First-principles data

Crystal  Space group  System  Functional  Shortest Ta–O distance around Ta (×3) [Å]  Ta–O stretching force constant for the 3 nearest O neighbors [eV/Å²]  Interatomic distance r between Ta and its 4th–6th closest O atoms [Å]  Ta–O stretching force constant for the 4th to 6th nearest O atoms [eV/Å²]
α-Al₂O₃  R3̄c, #167  Ta_Al, neutral, 2 unpaired electrons  r²SCAN  2.04  11.2  2.13  9.4